Calculated properties

HSO3F in P212121 | r2SCAN+rVV10 | number of electrons in occupied 2p states per F atom 5.4 | F 2p-band center vs. VBM (occupied states) -4.39 eV
Fe3RhIr2 in Cmmm, orthorhombic | r²SCAN | average net Bader charge per Fe atom 0.80 e | average net Bader charge per Rh atom -0.59 e | average net Bader charge per Ir atom -0.91 e